DFT (PBEsol) gives ordered Hf0.25Zr0.25Ti0.5O2 (No. 82) an a of 4.937 Å and a c of 10.37 Å.

r2SCAN meta-GGA gives Pb substituting for Sn in SnGe (P3m1) (1 in 18) an a of 4.338 Å, a c of 7.125 Å, a mean distance between the dopant and its 4 nearest neighbours of 2.719 Å and a change in average atomic volume of 0.545 %.

DFT (PBEsol) predicts that the ordered PbS0.5Se0.5 (11-20) surface (No. 166) (4.3 Å film) has an ionisation energy of 4.73 eV.

DFT (PBEsol) predicts that Zr-site Mo in MAX-phase Zr2InN (1 in 16) has a N(E) within ~0.4 eV of E_F of 0.427 states/eV per atom.

PBE+D3(BJ) predicts that a 2D form of WVS4 (No. 12) (4 layers) has a cleavage energy of 0.62 J m-2.

r²SCAN+rVV10 gives TlGaGe2Te2 (No. 160) (remark: doubtful: the gap is so narrow that the bands may be crossed or inverted) a computed min. direct gap of 0.243 eV.

DFT (PBEsol) predicts that neutral N at an interstitial site in hexagonal Ta5Si3 (32-atom cell, Ta-rich) (remark: doubtful: it includes the strain energy of another functional's geometry) has a ΔE_f of -3.83 eV.

r2SCAN meta-GGA predicts that the ordered NiSb0.5As0.5 (11-20) surface (No. 187) (7.5 Å film) has a N(E) within ~0.2 eV of E_F of 0.549 states/eV per atom.

PET-OMAD-S (machine-learned potential) gives the InGaNAs (11-20) surface (No. 156) (3.8 Å film) a surface formation energy of 0.49 J m-2.

DFT (PBEsol) predicts that the (11-20) surface of Ga3AlP3As (R3m) (5.8 Å film) has an electron affinity of 5.09 eV.

HSE06@PBE gives the MgGeO3 ilmenite (0001) surface (13.9 Å film) an ionisation energy of 7.15 eV.

DFT (PBE) predicts that the (110) surface of CoNiAl2 (P4/mmm) (8.0 Å film) (remark: doubtful: it includes the strain energy of another functional's geometry) has a surface formation energy of 1.76 J m-2.